When CrN3VZr (space group P3m1) is calculated with r2SCAN, the DOS within ~0.2 eV of EF is 0.383 states/eV per atom, the spin polarization P close to the Fermi level is 4.30 % and the highest spin moment of any atom is 2.353 μB. When C10H12N2O4 (space group P-1) is calculated with r²SCAN+D3(BJ) (remark: doubtful), the CBM effective mass is 4.19 m0.